Calculated properties

1. amorphous Si3N4 surface with 4.3 NH2 nm⁻² and 4.3 NH nm⁻², reaction N-H* + MoO2Cl2 → N-MoO2Cl* + HCl at a full inhibitor layer of phenol (bound by phenol → C6H5O* + H*; 1.7 per nm²), 1.16 nm² periodic slab, gas held at 10 Pa: transition-state theory on r²SCAN+rVV10 (remark: not checked against measurements; its edge-sharing tetrahedra may be unusually reactive; one patch of a glass that a learned potential made; the slab has a lower form; with estimated vibrations) activation energy of the reaction from the adsorbed state, from the local Arrhenius slope at 400 °C 1.25 eV, log10 of the pre-exponential factor for the reaction from the adsorbed state in s⁻¹ at 400 °C 13.2, log10 of the rate constant from the adsorbed state in s⁻¹ at 400 °C 3.8, log10(k_−1/s⁻¹) for the reverse step at 400 °C 10.6, Arrhenius activation energy for desorption of the gaseous product at 400 °C 0.46 eV, log10 of the prefactor of desorption of the gaseous product in s⁻¹ at 400 °C 15.2